Computed values

formula  symmetry  case  method  mean distance to the nearest neighbour [Å]  distance between the film's outermost nuclei [Å]  shortest distance between two atoms [Å]
SrCaAg2As2  P-3m1  (11-20) surface, 8.9 Å film  DFT (r2SCAN)  2.763  6.893  2.596